Calculated properties

| formula | symmetry | system | method | phonon-limited resistivity at 300 K along the best direction in r2SCAN, with any correction for spin-orbit coupling [μΩ cm] | ratio of the highest to the lowest resistivity by direction in r2SCAN, with any correction for spin-orbit coupling | phonon-limited resistivity at 77 K by Ziman's formula in r2SCAN, with any correction for spin-orbit coupling [μΩ cm] | rise of the phonon-limited resistivity with temperature at 300 K in r2SCAN, with any correction for spin-orbit coupling [% per K] | Drude lifetime of the electrons at 300 K in r2SCAN, with any correction for spin-orbit coupling [fs] | plasma energy in r2SCAN, with any correction for spin-orbit coupling [eV] |
|---|---|---|---|---|---|---|---|---|---|
| cubic intermetallic ScTiRuRh | F-43m | spin-orbit: if heavy | DFT-r2SCAN | 19.20 | 1.00 | 2.48 | 0.373 | 41.7 | 2.47 |
| tetragonal zirconium nitride (Zr2N) | P42/mnm | spin-orbit: if heavy | DFT-r2SCAN | 15.54 | 2.82 | 2.68 | 0.420 | 11.3 | 3.98 |